Q: What does HSE06 ΔSCF give for an O atom (bonded to 2 Si at 1.62 Å with an angle of 147°; 3.4 Å from the defect's centre; 2.5 Å into the amorphous SiO2 from the Si0.75Ge0.25/SiO2 interface at the channel's upper face) at a Si dangling bond (backed by one Ge, one O and one Si) with added CH3 (charge 0; 0.2 Å into the amorphous SiO2 from the Si0.75Ge0.25/SiO2 interface at the channel's upper face) in a stack of HfO₂/SiO₂ gate stack on Si₀.₇₅Ge₀.₂₅(001) biaxially strained to Si (remark: atoms' shifts narrowly missed their lab check; one small model of the interface; the alloy is an ordered stand-in)?
A: The O 1s core-electron binding energy (CEBE) minus its mean inside the amorphous SiO₂ on the channel's top face without the defect is 0.01 eV.

Q: What does LAK ΔSCF on r2SCAN geometries give for an O atom (neighbours Ga at 1.84 Å (which has 4 O), Ga at 1.90 Å (4 O), Ga at 1.91 Å (4 O); 2.87 Å from the defect) at an O vacancy holding one H (charge +1; as H on metal; the missing O was bonded to 1 Ga and 2 Zn; nearest metals Zn at 1.6 Å, Zn at 1.9 Å, Ga at 2.8 Å, Ga at 3.2 Å and Ga at 3.4 Å) in amorphous gallium zinc oxide with an atomic Ga:Zn ratio of 1:1 (remark: not checked against measurements; a learned potential made the glass; includes a lasting rearrangement of the glass; without the cell's charged background, about 0.2 eV higher per unit of positive charge)?
A: The ΔBE(O 1s) relative to the O mean in the defect-free film is 0.65 eV.

Task: estimate the LAK ΔSCF on r2SCAN geometries result for an O atom (neighbours Ga at 1.78 Å (which has 4 O), Zn at 1.91 Å (4 O), Zn at 1.94 Å (5 O); 3.29 Å from the defect) at an O vacancy holding one H (charge -1; as H on metal; the missing O was bonded to 2 Ga and 1 Zn; nearest metals Zn at 1.8 Å, Ga at 1.9 Å, Ga at 2.1 Å, Zn at 2.7 Å and Ga at 3.4 Å) in amorphous gallium zinc oxide with an atomic Ga:Zn ratio of 1:2 (remark: not checked against measurements; a learned potential made the glass; metals trap two of the electrons, and in HSE06 such forms are almost never as stable as charge +1; without the cell's charged background, about 0.2 eV higher per unit of positive charge).
Answer: ΔBE(O 1s) relative to the O mean in the defect-free film -0.45 eV

Q: What does r2SCAN ΔSCF on r2SCAN+rVV10 geometries give for an O atom (in C3H9O3Ti; bonded to C and Ti; one of 2 alike) of the adsorbed product of the step O-H* + Ti(OMe)4 → O-Ti(OMe)3* + MeOH on hydroxylated anatase TiO₂(001) at a terminal OH coverage of 4.7 nm⁻² (coverage 0.78 × 10¹⁴ cm⁻²) (remark: not checked against measurements; the real surface's full reconstruction is left out; the product may have lower forms)?
A: The core-level O 1s binding-energy shift (relative to O bonded to C and Ti in gaseous Ti(OMe)4) is 0.14 eV, the initial-state part of the O 1s shift (relative to O bonded to C and Ti in gaseous Ti(OMe)4) is 1.40 eV and the final-state (screening) part of the O 1s shift (relative to O bonded to C and Ti in gaseous Ti(OMe)4) is -1.26 eV.

Task: estimate the PBEsol ΔSCF on r2SCAN+rVV10 geometries result for an O atom (in CHFeO2; bonded to C and Fe; accepting an H bond from O; one of 2 alike) of the adsorbed product of the step O-Fe(C5H5)* + HCOOH → O-Fe(O2CH)* + CpH (earlier: FeCp2 binds at O-H and loses Cp as CpH) on (101) face of alpha-cristobalite SiO₂ carrying 4.9 hydroxyls per square nanometre as single silanols (coverage 0.61 × 10¹⁴ cm⁻²) (remark: not checked against measurements; the product may have lower forms; less sure, as electrons probably drifted into a level that the hole pulls down).
Answer: EB(O 1s) − EB(O 1s, O bonded to C in HCOOH gas) -0.86 eV

Task: estimate the PBEsol ΔSCF on HSE06 geometries result for an O atom (bonded to 4 Hf at 2.17 to 2.24 Å; 3.1 Å from the defect's centre; 2.6 Å into the monoclinic HfO2 from the interface) at an O vacancy (charge -1; spin moment 1 μB; 0.8 Å into the monoclinic HfO2 from the interface) in a stack of m-HfO₂(001)/a-SiO₂ heterostructure (remark: atoms' shifts narrowly missed their lab check; one small model of the interface; the mean of any spin-split line).
Answer: O 1s CLS vs. the same atom with the defect absent -0.24 eV

Task: estimate the HSE06 ΔSCF on r2SCAN geometries result for a vanadium substitutional on Ti in tetragonal TiSrO₃ (space group I4/mcm, tetragonal) (charge +1, atom: O with 1 V at 1.79 Å, 1 Ti at 2.15 Å and 4 Sr at 2.70 to 2.85 Å, 1.8 Å from the defect) (remark: such values missed their lab check).
Answer: O 1s BE shift referenced to the same crystallographic site in the pristine host 0.49 eV and O 1s XPS chemical shift vs. the mean of all oxygen sites in the defect-free crystal 0.49 eV

Q: What does PBEsol ΔSCF on HSE06 geometries give for an O atom (bonded to 1 Zn at 1.95 Å, 1 Ga at 1.97 Å and 1 In at 2.21 Å; 2.9 Å from the defect's centre; 5.4 Å into the amorphous InGaZnO4 from the interface) at interstitial O (charge -2; 6.4 Å into the amorphous InGaZnO4 from the interface) in a stack of a-Al₂O₃ on a-InGaZnO₄ (remark: atoms' shifts narrowly missed their lab check; one small model of the interface; includes a wider rearrangement of the stack)?
A: The O 1s core-electron binding energy shift (ΔCEBE), zeroed at the interior average of the amorphous InGaZnO₄ film without the defect is -0.92 eV, the initial-state part of ΔEB(O 1s) w.r.t. the mean EB of interior sites in amorphous InGaZnO₄ with the defect absent is -0.91 eV and the screening contribution to the O 1s binding-energy shift with respect to the average inside the a-InGaZnO₄ without the defect is -0.01 eV.

Q: What does PBEsol ΔSCF on r2SCAN+rVV10 geometries give for an O atom (in C6H19N3OTa; bonded to H and Ta) of the adsorbed product of the step O-Ta(NMe2)4* + H2O → O-Ta(NMe2)3(OH)* + HNMe2 (earlier: Ta(NMe2)5 binds at O-H and loses NMe2 as HNMe2) on a-InGaZnO₄ with OH coverage of 6.9 nm⁻² (coverage 0.86 × 10¹⁴ cm⁻²) (remark: not checked against measurements; one small patch, and a learned potential made the glass; the surface is metastable, as it has a lower form; the product may have lower forms)?
A: The XPS chemical shift of O 1s vs. O bonded to 2 H in H₂O(g) is -3.65 eV.

Task: estimate the HSE06 ΔSCF on r2SCAN geometries result for an O atom (neighbours Zn at 1.92 Å (which has 4 O), Zn at 1.95 Å (4 O), Zn at 2.05 Å (3 O), Zn at 2.05 Å (4 O); 3.59 Å from the defect) at an O vacancy holding one H (charge -1; as H on metal; the missing O was bonded to 4 Zn; nearest metals Zn at 1.9 Å, Zn at 2.0 Å, Zn at 2.1 Å, Zn at 2.2 Å and Zn at 3.4 Å) in amorphous gallium zinc oxide with an atomic Ga:Zn ratio of 1:5 (remark: not checked against measurements; a learned potential made the glass; it may ionize in a larger cell; metals trap two of the electrons, and in HSE06 such forms are almost never as stable as charge +1; without the cell's charged background, about 0.2 eV higher per unit of positive charge).
Answer: ΔBE(O 1s) relative to the O mean in the defect-free film -0.53 eV

Task: estimate the r2SCAN ΔSCF result for an O atom (neighbours Ga at 1.85 Å (which has 5 O), Ga at 1.89 Å (5 O), Zn at 2.18 Å (4 O); 2.87 Å from the defect) at an O vacancy holding one H (charge -1; as H on metal; the missing O was bonded to 1 In, 1 Ga and 1 Zn; nearest metals In at 1.8 Å, Zn at 2.1 Å, Ga at 2.3 Å, In at 3.2 Å and In at 3.3 Å) in amorphous 2:3:1 indium-gallium-zinc oxide (remark: not checked against measurements; a learned potential made the glass; it may ionize in a larger cell; metals trap two of the electrons, and in HSE06 such forms are almost never as stable as charge +1; includes a lasting rearrangement of the glass; without the cell's charged background, about 0.2 eV higher per unit of positive charge).
Answer: ΔBE(O 1s) relative to the O mean in the defect-free film -0.29 eV

Q: What does LAK ΔSCF on r2SCAN geometries give for an O atom (of a hydroxyl; neighbours Zn at 2.07 Å (which has 4 O), In at 2.22 Å (6 O), In at 2.35 Å (6 O); H at 0.974 Å; 0.97 Å from the defect) at interstitial H (charge +1; as a hydroxyl; nearest metals Zn at 2.4 Å, In at 2.5 Å, Zn at 2.5 Å, In at 2.6 Å and Zn at 3.0 Å) in amorphous In-Zn oxide (In:Zn = 1:3) (remark: a learned potential made the glass; without the cell's charged background, about 0.2 eV higher per unit of positive charge)?
A: The ΔBE(O 1s) relative to the O mean in the defect-free film is 2.22 eV.

Q: What does HSE06 ΔSCF on r2SCAN geometries give for an O atom (of a hydroxyl; neighbours Ga at 1.89 Å (which has 4 O), Ga at 1.90 Å (4 O); H at 1.018 Å; 1.02 Å from the defect) at interstitial H (charge +1; as a hydroxyl; nearest metals Ga at 2.3 Å, Ga at 2.5 Å, Ga at 2.6 Å, Ga at 3.0 Å and Ga at 3.2 Å) in amorphous In-Ga oxide (In:Ga = 1:5) (remark: a learned potential made the glass; without the cell's charged background, about 0.2 eV higher per unit of positive charge)?
A: The ΔBE(O 1s) relative to the O mean in the defect-free film is 1.38 eV.

Task: estimate the HSE06 ΔSCF on r2SCAN geometries result for an O atom (neighbours Ga at 2.01 Å (which has 5 O), In at 2.16 Å (5 O), In at 2.24 Å (4 O), In at 2.34 Å (6 O); 2.62 Å from the defect) at an O vacancy (charge +2; the missing O was bonded to 2 In and 1 Ga; nearest metals In at 2.3 Å, In at 2.4 Å, Ga at 3.3 Å, In at 3.4 Å and In at 3.6 Å) in amorphous indium gallium oxide with an atomic In:Ga ratio of 1:1 (remark: not checked against measurements; a learned potential made the glass; without the cell's charged background, about 0.2 eV higher per unit of positive charge).
Answer: ΔBE(O 1s) relative to the O mean in the defect-free film 0.87 eV

Task: estimate the r2SCAN ΔSCF result for Cl on O's site next to Hf on Zr's site in monoclinic ZrO2 (space group P21/c) (charge +1, on the O site with 3 Zr at 2.05 to 2.16 Å, atom: O with 1 Hf at 2.03 Å and 3 Zr at 2.16 to 2.29 Å, 2.0 Å from the defect) (remark: such values missed their lab check).
Answer: O 1s BE shift referenced to the same crystallographic site in the pristine host 0.61 eV, O 1s XPS chemical shift vs. the mean of all oxygen sites in the defect-free crystal 0.83 eV, initial-state contribution to the O 1s core-level shift relative to the same site in the perfect crystal 0.50 eV and final-state contribution to the O 1s core-level shift relative to the same site in the perfect crystal 0.11 eV

Task: estimate the PBEsol ΔSCF on r2SCAN+rVV10 geometries result for an O atom (bonded to Ru, and to In of the surface; one of 2 alike) of intact adsorbed RuO4 on pristine InP(110) (coverage 0.68 × 10¹⁴ cm⁻²) (remark: not checked against measurements; partly dissociated, with a bond stretched by over 18%; at best metastable, as a reacted form is lower; less sure, as electrons probably drifted into a level that the hole pulls down).
Answer: EB(O 1s) − EB(O 1s, O bonded to Ru in RuO₄ gas) -4.33 eV